Q: What does PET-OMat, by classical dynamics give for CaCeBi2O6 (space group C2/m) (element: O, temperature: 1200, vacancies: 2)?
A: The activation energy of O's diffusion with 2% of its sites empty, in dynamics under a universal potential is 0.72 eV.

Task: estimate the PET-MAD, by classical dynamics result for Ca2LaNbO6 (space group R3) (element: O, temperature: 1200, vacancies: 2).
Answer: activation energy of O's diffusion with 2% of its sites empty, in dynamics under a universal potential 0.64 eV

Task: estimate the PET-MAD, by classical dynamics result for Sr2GaSbO6 (space group Fm-3m) (element: O, temperature: 1200, vacancies: 2).
Answer: activation energy of O's diffusion with 2% of its sites empty, in dynamics under a universal potential 0.62 eV